rhombohedral AlGa6As7 (space group R3), neutral antisite gallium on the arsenic sublattice (site 3 of 3), 42-atom cell by HSE06 -> calculated width of the largest electronic gap close to EF 1.086 eV, calculated highest occupied to lowest unoccupied eigenvalue gap 0.000 eV